With PBEsol, we obtain for SrNi2Ag3 (P6/mmm) an a-axis lattice constant of 5.452 Å, a lattice parameter c of 4.181 Å, a ρ_calc of 8.156 g/cc, a nearest-neighbor distance averaged over all atoms of 2.705 Å, a d_min(Sr–first shell) of 3.148 Å and a longest Sr bond length in the first coordination shell of 3.435 Å.
Calculations on Pb2FeBiO6 (P4/mmm) with RPBE yield a magnetization M of 0.37 Bohr magnetons per atom.